Calculated properties

Task: estimate the r²SCAN result for Am5Ru2O12 [C2/m].
Answer: mean Bader basin volume (Am) 17.2 Å³, mean Bader basin volume (Ru) 10.6 Å³ and mean Bader basin volume (O) 13.0 Å³

Task: estimate the r²SCAN+rVV10 result for ZnEuSb<sub>2</sub> [P4/nmm].
Answer: mean Bader basin volume (Eu) 20.7 Å³, mean Bader basin volume (Zn) 16.4 Å³ and mean Bader basin volume (Sb) 32.7 Å³

Q: What does r²SCAN+rVV10 give for PdCa<sub>2</sub>Sb<sub>2</sub> [C2/m]?
A: The mean Bader basin volume (Ca) is 14.9 Å³, the mean Bader basin volume (Pd) is 24.9 Å³ and the mean Bader basin volume (Sb) is 36.3 Å³.

Q: What does r²SCAN+rVV10 give for Sn<sub>4</sub>CaSe<sub>6</sub> [P1]?
A: The mean Bader basin volume (Ca) is 14.5 Å³, the mean Bader basin volume (Sn) is 24.0 Å³ and the mean Bader basin volume (Se) is 33.7 Å³.